Calculated properties

formula & space group & theory & result \\
\hline
ordered Mg₀.₅Zn₀.₅GeAs₁.₅P₀.₅ & P1 & r2SCAN+rVV10 & heat of formation -0.28 eV/atom \\
Bi₂CoRh & P3̄m1 & r2SCAN+rVV10 & compression modulus 93 GPa \\